Simulation summary

Within DFT (PBEsol), Ga4Mo2Ti3Hf3 (space group No. 12) is found to have an aggregate compressional wave velocity VP of 4.954 km/s, a polycrystalline transverse sound velocity of 2.656 km/s and a θD^el of 346.5 K. L12 Ni3V was studied in SevenNet-l3i5 (machine-learned potential), where its aggregate compressional wave velocity VP equals 5.993 km/s, its polycrystalline transverse sound velocity equals 2.727 km/s and its θD^el equals 409.1 K. Pb2CaSrTeSeS2 (space group No. 6) was studied in DFT (PBEsol), where its aggregate compressional wave velocity VP equals 3.759 km/s, its polycrystalline transverse sound velocity equals 2.128 km/s and its θD^el equals 231.7 K. Within DFT (PBEsol), Pt2ScSi2 (space group No. 12) is found to have an aggregate compressional wave velocity VP of 5.055 km/s, a polycrystalline transverse sound velocity of 2.528 km/s and a θD^el of 333.0 K. Within PET-OMat-S+D3(BJ) (machine-learned potential), ordered Cs0.5K0.5Br (space group No. 225) is found to have an aggregate compressional wave velocity VP of 2.541 km/s, a polycrystalline transverse sound velocity of 1.286 km/s and a θD^el of 130.1 K. cubic perovskite NbBaO3 (space group No. 221) was studied in PET-OMAD-S (machine-learned potential), where its aggregate compressional wave velocity VP equals 6.635 km/s, its polycrystalline transverse sound velocity equals 3.660 km/s and its θD^el equals 508.9 K. Within r2SCAN meta-GGA, Ti6PdIn (space group Pm-3) is found to have an aggregate compressional wave velocity VP of 5.723 km/s, a polycrystalline transverse sound velocity of 3.006 km/s and a θD^el of 389.7 K. Within r2SCAN meta-GGA, NiPtFe4 (space group No. 65) is found to have an aggregate compressional wave velocity VP of 4.573 km/s, a polycrystalline transverse sound velocity of 1.600 km/s and a θD^el of 233.7 K. TiMnRhSn (space group F-43m) was studied in DFT (PBEsol), where its aggregate compressional wave velocity VP equals 5.976 km/s, its polycrystalline transverse sound velocity equals 3.218 km/s and its θD^el equals 439.2 K. Within DFT (PBEsol), Li3NaCs4Se4 (space group No. 121) is found to have an aggregate compressional wave velocity VP of 2.922 km/s, a polycrystalline transverse sound velocity of 1.666 km/s and a θD^el of 179.2 K. Within HSEsol, LiCuGa2Se3S (space group P1) is found to have an aggregate compressional wave velocity VP of 4.480 km/s, a polycrystalline transverse sound velocity of 2.392 km/s and a θD^el of 288.0 K. Ga4AlAs5 (space group R3m) was studied in DFT (PBEsol), where its aggregate compressional wave velocity VP equals 5.039 km/s, its polycrystalline transverse sound velocity equals 2.920 km/s and its θD^el equals 340.7 K.